[a thermal average over PBEsol's bands (fitted to HSE06's, with spin-orbit coupling)] defect chalcopyrite CdGa2Se4 (I-4): m*_h,cond (HSE06 bands) = 0.850 mₑ
[a thermal average over PBEsol's bands (fitted to HSE06's)] Cs₃TmS₃ (C2/m): m*_h,cond (HSE06 bands) = 4.567 mₑ
[a thermal average over PBEsol's bands (fitted to HSE06's, with spin-orbit coupling)] AgCd2AlSe4 (I-42m): m*_h,cond (HSE06 bands) = 0.914 mₑ
[a thermal average over PBEsol's bands (fitted to HSE06's, with spin-orbit coupling)] rock-salt BaO (Fm-3m): m*_h,cond (HSE06 bands) = 1.036 mₑ
[a thermal average over PBEsol's bands (fitted to HSE06's, with spin-orbit coupling)] zinc-blende ZnSe: m*_h,cond (HSE06 bands) = 0.664 mₑ
[a thermal average over PBEsol's bands (fitted to HSE06's)] ilmenite-type MgGeO3 (R-3): m*_h,cond (HSE06 bands) = 2.828 mₑ
[a thermal average over PBEsol's bands (fitted to HSE06's, with spin-orbit coupling)] LuAgTe₂ (P3m1), carriers: holes: m*_h,cond (HSE06 bands) = 0.288 mₑ
[a thermal average over PBEsol's bands (fitted to HSE06's, with spin-orbit coupling)] zinc-blende BP (F-43m): m*_h,cond (HSE06 bands) = 0.440 mₑ